Calculated properties

With ωB97M-V/C-PCM//B3LYP-D4 with no outer waters and a literature proton hydration energy, we obtain for the ionization of [CoCl(H2O)5]²⁺ in water to H⁺ and the conjugate base [CoCl(OH)(H2O)4]⁺ (remark: the same calculation in ωB97M-V/SMD missed its lab check; a closed shell was kept, though an open one is lower; a species may have a lower form) a pKa at 25 °C of -8.6.
With r2SCAN, we obtain for Be incorporated on the Si sublattice (Be_Si) in 4H-SiC (space group P6_3mc, hexagonal) (substitutional site 2b, coordination number 4 with C ligands, mean bond length at the site 1.89 Å) a Bader charge of the Be atom (defect charge -2) of 1.67 e.
With HSE06 ΔSCF on r2SCAN+rVV10 geometries, we obtain for a surface Zn atom (bonded to 2 O, and to Ru of the adsorbate; 0.9 Å below the adsorbate-free surface's top heavy atom) beside intact adsorbed Ru(EtCp)2 on bare non-crystalline InGaZnO4 (coverage = 0.86/nm2) (remark: its lab check passed, but had no case like this; one small patch, and a learned potential made the glass; its calibration, in a metal, may not carry over; a bond of the surface opens) a core-level Zn 2p3/2 binding energy (from the vacuum level of the adsorbate-free surface, calibrated to one measured line) of 1027.75 eV.
Calculations on gaseous SeMe(vinyl) (name: methyl(vinyl)selenium) with B2GP-PLYP-D3(BJ)//ωB97X-D3(BJ) (remark: not checked against measurements) yield a vertical ionization energy of 8.15 eV and an adiabatic ionization energy of 8.02 eV.
Calculations on an O vacancy with added 2 H near the interface of amorphous Al2O3 on amorphous InGaZnO4 (1.4 Å into the amorphous Al2O3 from interface 2) with HSE06 (remark: one site in one model) yield a net spin moment (charge state +2) of 0.00 μB.
Calculations on wurtzite Al0.83Sc0.17N with In on 16.7% of the cation sites (stress-free, one quasi-random Al32Sc8In8N48 cell) with r2SCAN yield a longitudinal sound speed along c at open circuit of 8.65 km/s.
Calculations on a Pca2_1 Hf0.5Zr0.5O2 (001) slab in vacuum (6 cation layers) ([001] polar axis, alternating Hf/Zr cation planes, F⁻ adsorption on the positive face and F-for-O substitution on the negative face, 3 of each per 53 Å² (1×2) cell) with r2SCAN on r2SCAN+rVV10 geometries (remark: not checked against measurements) yield an energy of the crystal that it was cut from relative to the bulk monoclinic (P21/c) phase of 55.3 meV per cation.
With r2SCAN, we obtain for the N interstitial (N_i) in Al (space group Fm-3m, cubic) (in equilibrium with N2 at 1 bar, compound phases excluded) (remark: this method missed its lab check on heats of solution; beyond the dilute limit, so only a formal value) a log10 of the solubility in N atoms per host atom (100 °C) of 6.7, a log10 of the solubility in N atoms per host atom (400 °C) of 1.8 and a log10 of the solubility in N atoms per host atom (800 °C) of -0.4.
With r2SCAN+rVV10, we obtain for ClF3/fluorinated m-HfO2(-111) (18.3 F nm⁻²) (associative (non-dissociative) adsorption at 0.76 nm⁻²) (remark: partly dissociated, with a bond stretched by over 18%; the surface is metastable, as it has a lower form; a bond of the surface opens) a net Bader charge on the adsorbate of 0.02 e and a vacuum level shift on adsorption of -0.61 eV.
With CCSD(T)//ωB97X-D3(BJ), we obtain for the dissociative attachment process e + AlH(NCO) → H⁻ + Al(NCO) in the gas phase (remark: not checked against measurements) a thermochemical threshold energy at 0 K of 0.83 eV.
With LC-ωPBE-D3(BJ)/SMD//B3LYP-D4, we obtain for the H3PO4-assisted hydrolysis of the Si–Si bond in the silicon cluster model Si(SiH3)2(OH)-SiH3 in aqueous solution (direct reaction in 1 M etchant without forming an adduct, 3 extra explicit solvent waters) (remark: this method missed its lab check; the change with temperature is unreliable) a log10 of the Eyring rate per bond in s⁻¹ (80 °C, 1 mol/L of etchant) of -8.9 and a log10 of the Eyring rate per bond in s⁻¹ (160 °C, 1 mol/L of etchant) of -6.9.
With PBE0-D3(BJ), we obtain for the gas-phase reaction MoF6 + NH3 → MoF5(NH2) + HF a magnitude of the transition state's imaginary frequency of 192 cm-1, a N-H distance in the transition state (breaking bond) of 1.492 Å, a Mo-F distance in the transition state (breaking bond) of 2.449 Å, a F-H distance in the transition state (forming bond) of 1.004 Å and a Mo-N distance in the transition state (forming bond) of 2.055 Å.
Calculations on (100) cleavage of Cu (space group Fm-3m, cubic) (cleaved between atomic layers spaced 1.79 Å apart) with PBEsol on rescaled r2SCAN geometries (remark: not checked against measurements) yield a relaxed work of separation (both faces together, in the 1×1 cell) of 3.65 J/m², a rigid work of separation (both faces together, unrelaxed) of 3.68 J/m² and a peak traction (in rigid separation, estimated at r2SCAN's peak opening) of 24.9 GPa.
With LAK ΔSCF on r2SCAN geometries, we obtain for an O atom (bonded to 2 Al at 1.83 to 1.91 Å and 1 Y at 2.26 Å; bonded to the added Y; 4.2 Å into the amorphous Al2O3 from the electrode's outer plane) at Y on Al's site (3.6 Å into the amorphous Al2O3 from the electrode's outer plane) in a stack of TiN(001)/a-Al2O3/TiN(001) MIM structure with 5.2 added oxygen atoms per nm² (remark: atoms' shifts narrowly missed their lab check; one small model of the interface; the stack has a lower, rebuilt form; includes a wider rearrangement of the stack; atoms move off their sites; the shift's zero is unsure by a few tenths of an eV) a core-level O 1s binding-energy shift (relative to the mean line 3 to 5.5 Å from the metal in the amorphous Al2O3 without the defect) of -0.83 eV.
With DLPNO-CCSD(T)/CBS//B3LYP-D4 plus ωB97M-V/SMD solvation, we obtain for the cleavage of the Si–N bond of the silicon nitride cluster model Si(OH)3-NHSiH3 by HCl in aqueous solution (1 M pre-complexed etchant, +3 explicit H2O, associative route) (remark: this method missed its lab check) a Gibbs energy of the reactant complex relative to the separated reactants (25 °C) of -6.3 kJ/mol, a Gibbs energy of the first transition state relative to the separated reactants (Si-Cl forms, 25 °C) of 28.3 kJ/mol, a Gibbs energy of the intermediate relative to the separated reactants (adduct, 25 °C) of 19.1 kJ/mol, a Gibbs energy of the second transition state relative to the separated reactants (Si-N breaks, 25 °C) of 39.9 kJ/mol and a Gibbs energy of the product complex relative to the separated reactants (25 °C) of 2.7 kJ/mol.
With HSE06 on r2SCAN geometries, we obtain for an O atom (bonded to 3 Ga; 2.70 Å from the defect) at an O vacancy (charge 0; the missing O was bonded to 3 Ga; nearest metals Ga at 1.3 Å, Ga at 1.8 Å, Ga at 1.9 Å, Ga at 3.2 Å and Ga at 3.4 Å) in amorphous Ga2O3 (remark: such values missed their lab check; a learned potential made the glass; includes a lasting rearrangement of the glass) a quadrupole coupling C_Q of ¹⁷O of 5.20 MHz.
Calculations on AlH2(acac) adsorbed on Ni(111) (acac: acetylacetonate) with optB88-vdW//rev-vdW-DF2 (remark: the same calculation in rev-vdW-DF2 missed its lab check on binding energies; a bond is so stretched that an adsorbate may be little more than its pieces; a pose with a barely broken bond is lower; some starts fell apart, so it may be short-lived) yield a harmonic free energy of adsorption at 10 Pa (200 °C) of -0.67 eV, a harmonic free energy of adsorption at 10 Pa (300 °C) of -0.37 eV and a harmonic free energy of adsorption at 10 Pa (400 °C) of -0.08 eV.
With ωB97M-V without VV10//ωB97X-D3(BJ), we obtain for gaseous Mg(NH2)(OiPr) (name: amido(isopropoxo)magnesium) (remark: not checked against measurements) a mean static electronic polarizability of 11.2 Å³.
Calculations on the gas-phase dissociation SiF3(NMe2) → SiF2(NMe2) + F with CCSD(T)//ωB97X-D3(BJ) (remark: not checked against measurements) yield a bond dissociation energy at 0 K of 7.04 eV.
With LDA + Kubo-Greenwood on PBEsol geometries, we obtain for randomly distributed Al_Pd substitutional defects in Pd2Al3 (space group P-3m1, trigonal) (15% of Pd sites, equivalent to 6.0 per 100 total lattice sites, no thermal vibrations, isotropic average) (remark: not checked against measurements) a residual resistivity of 45.9 μΩ cm and a residual resistivity per defect concentration of 7.6 μΩ cm per % of sites.
With r2SCAN+rVV10, we obtain for PCl3 adsorbed on bare Rh(111) (coverage 1.01 per nm², intact) (remark: this method missed its lab check; at best metastable, as a reacted form is lower in r2SCAN+rVV10) an adsorption energy (negative if bound) of -2.37 eV.
With DD-PBE0 on HSE06 geometries, we obtain for the complex formed by a substitutional Au atom and a substitutional C atom (Au_Si–C_Si) in Si (charge 0, spin 1/2, about Cs symmetry, nucleus: Au with 1 C at 2.23 Å and 3 Si at 2.47 to 2.52 Å, part of the defect, 2.52 Å from the atom with the most spin) (remark: transition-metal guests' couplings missed their lab check; the orbital term is left out, and may be large) an isotropic ¹⁹⁷Au hyperfine coupling a of -29.6 MHz and an axial ¹⁹⁷Au hyperfine coupling b (A∥ = a + 2b) of 15.3 MHz.
With PBEsol, we obtain for rock salt AlN with Mg on 8.33% of the cation sites and O on 8.33% of the anion sites (stress-free, one quasi-random Al44Mg4N44O4 cell) (remark: not checked against measurements) a lattice constant a of 4.063 Å.
With LDA, we obtain for wurtzite AlN with Li on 2.08% of the cation sites and Ti on 4.17% of the cation sites (stress-free, one quasi-random Al45Ti2LiN48 cell, single domain) (remark: the same calculation in r2SCAN+rVV10 missed its lab check) a piezoelectric constant d33 of 7.5 pm/V, a piezoelectric constant d31 of -3.0 pm/V, a piezoelectric constant d15 of -3.0 pm/V and a piezoelectric constant d33,f of a clamped film (along c) of 5.39 pm/V.
Calculations on SiHBr3* → SiBr3* + H* on W(110) with r2SCAN+rVV10//rev-vdW-DF2 (remark: the same calculation in rev-vdW-DF2 missed its lab check; it probably has a faster way to split; the saddle is mainly another motion than the bond's breaking) yield an activation barrier from the adsorbed reactant of 0.22 eV and an energy of the transition state relative to the gas-phase reactant of -0.83 eV.
With rev-vdW-DF2, we obtain for the reaction Mo(N(CH3)2)3N* → Mo(N(CH3)2)2N* + N(CH3)2* on Mo/N-terminated β-Mo2N(001) (remark: this method missed its lab check) an activation barrier from the adsorbed reactant of 0.65 eV.
Calculations on a zero-bias MIM junction of FE ZrO2(001) (Pca2_1) with Nb(110) on both sides (8 cation layers thick, bcc Nb strained to match the film, single domain with abrupt interfaces, polarization relative to cubic fluorite) with RPBE on r2SCAN+rVV10 geometries (remark: the same calculation in r2SCAN+rVV10 missed its lab check; includes any change in the interface's bonding) yield a change in the electron barrier on polarization switching (pointing away from the electrode minus toward it) of 0.25 eV.
Calculations on the band of the antisymmetric Hf-O stretch of OH bonded to Hf (one mode per cell) at the reacting site before the step Hf-O-H* + SiH3(NiPr2) → Hf-O-SiH3* + HNiPr2 (earlier: HfCl4 binds at O-H and loses Cl as HCl, then H2O replaces the grafted group's Cl with OH, releasing HCl (three times)) on α-cristobalite SiO2(101) with 4.9 single silanols per nm² (1.6 nm² cell) with r2SCAN+rVV10 (remark: such values missed their lab check in r2SCAN+rVV10; less sure, as it couples to atoms that were held) yield a harmonic wavenumber of 552 cm-1 and a harmonic wavenumber with D in place of H of 535 cm-1.
With a mean-field microkinetic model on rev-vdW-DF2 (worse than guessing on published processes), we obtain for thermal ALD of Ru on Ru(0001) using sequential CpRu(CO)2Me, O2 and CH3OH pulses (doses: 10 Pa for 2 s then 100 Pa for 10 s then 100 Pa for 10 s, with 5 s purges) (remark: this model missed its lab check; the model has no sink for the precursor's carbon, so any that stays limits growth; no growth of Ru, with solid C favoured; that may be false, as this functional puts deposition too far uphill) a net Ru growth per cycle (100 °C) of 0.00 atoms/nm² and a net Ru growth per cycle (200 °C) of 0.00 atoms/nm².
With scalar-relativistic r2SCAN, we obtain for a single gas-phase pair of neutral Ti and Re atoms (energetically most favorable electronic state identified) a highest occupied orbital energy (0.7 Å apart) of -2.40 eV, a highest occupied orbital energy (0.8 Å apart) of -2.96 eV, a highest occupied orbital energy (0.9 Å apart) of -3.10 eV, a highest occupied orbital energy (1 Å apart) of -3.10 eV, a highest occupied orbital energy (1.1 Å apart) of -3.09 eV and a highest occupied orbital energy (1.2 Å apart) of -3.13 eV.
With PBE0-D3(BJ)//ωB97X-D3(BJ), we obtain for the product complex of the gas-phase reaction Ru(C2H5)Cp(CO)2 + Si(O)(OSiH3)3 → Ru(C2H4)Cp(CO)2 + Si(OH)(OSiH3)3 (doublet; second reactant: a molecular model of a non-bridging oxygen, which is an Si-O radical; surface modeled: silica) (remark: not checked against measurements) an enthalpy at 298 K relative to the separated reactants of -159.0 kJ/mol.
Calculations on the oxidative attack of H2O2 on the Si–Si bond of SiH(OH)2–SiH3 (a cluster representing silicon) in water (explicit solvation by 3 extra H2O, etchant conc. 1 M, nonconcerted oxidation, alternate mechanism to the lowest found) with r2SCAN-D4/SMD//B3LYP-D4 (remark: this method missed its lab check) yield a Gibbs energy barrier at 25 °C (largest rise from the reactants or any minimum reached first) of 57.7 kJ/mol.